Calculated properties

N(CH₃)₃ on θ-CuAl₂(101), Al/Cu termination
functional: rev-vdW-DF2
shortest adsorbate-to-substrate N–Al bond distance: 2.15 Å
C–N bond length in the adsorbate: 1.48 Å

NH₂ on AlN(0001) with 0.75 F per top Al atom, molecular adsorption, coverage 1.00 nm⁻²
functional: r²SCAN+rVV10
remark: the slab has an unscreened polarization field; a bond of the surface opens
shortest N(adsorbate)-Al(surface) bond length: 1.93 Å
shortest N-H···F hydrogen bond length, from adsorbate H to acceptor F: 2.06 Å
maximum adsorption-induced N–H bond length change: -0.003 Å